Computed values

HSE06 on r2SCAN geometries gives an O atom (bonded to 1 In, 1 Ga and 1 Zn; 3.24 Å from the defect) at an O vacancy (charge +2; the missing O was bonded to 1 In and 2 Zn; nearest metals In at 2.2 Å, Zn at 2.4 Å, Zn at 2.5 Å, Ga at 2.7 Å and Ga at 2.8 Å) in am-InGaZnO₄ (remark: such values missed their lab check; a learned potential made the glass) a C_Q (e²qQ/h) of ¹⁷O of 5.11 MHz.